First-principles data

transition-state theory on r2SCAN+rVV10 predicts that the reaction N-H* + Hf(NEtMe)4 → N-Hf(NEtMe)3* + HNEtMe (first ligand exchange) on Si(100)-(2×1) with 0.5 ML NH2 and 0.5 ML H, one of each per dimer, every NH2 on the same side of the dimer row (in-plane supercell area 1.18 nm²) (remark: this method missed its lab check on barriers; crowded by its periodic images) has a log10(k/s⁻¹) from the adsorbed state at 100 °C of 8.8, a log10(k/s⁻¹) from the adsorbed state at 200 °C of 9.6, a log10(k/s⁻¹) from the adsorbed state at 300 °C of 10.1 and a log10(k/s⁻¹) from the adsorbed state at 400 °C of 10.5. transition-state theory on RPBE//r2SCAN+rVV10 gives the reaction O-WF5* + H2O2 → O-WF4(OOH)* + HF (co-reactant's ligand exchange; following O-H* + WF6 → O-WF5* + HF; the grafted W is bonded to one O of the surface) on OH-terminated α-cristobalite SiO2(101), 4.9 single SiOH/nm² (in-plane supercell area 1.63 nm²) (remark: r2SCAN+rVV10 missed its lab check on barriers; a lower path may exist; the products lie above the transition state) a log10(k/s⁻¹) from the adsorbed state at 300 °C of -0.2 and a log10(k/s⁻¹) from the adsorbed state at 400 °C of 1.4. transition-state theory on ωB97M-V//r2SCAN+rVV10 with a CCSD(T) cluster correction predicts that the reaction SnH3* → SnH* + H2(g) (elimination from an adsorbed fragment; the group's H leaves with one of its own H atoms) at the two atoms of one dimer (Ge-SnH3 and Ge-H) on otherwise H-covered Si(001)-2×1 (2.36 nm² cell) (remark: not checked against measurements; a higher saddle may lie on the way; the surface rearranged as it relaxed) has a lg(k/s⁻¹) at 400 °C of 2.2, a lg(k/s⁻¹) at 600 °C of 4.6, a lg(k/s⁻¹) at 800 °C of 6.1 and a lg(k/s⁻¹) at 1000 °C of 7.2.